| Formula | Space group | Case | Method | Outward displacement of the outermost Ca atoms relative to the slab centre [Å] |
|---|---|---|---|---|
| CaPd3P | Aea2, orthorhombic | (100) facet, terminated by half a layer of Ca, with Pd beneath | r2SCAN | -0.56 |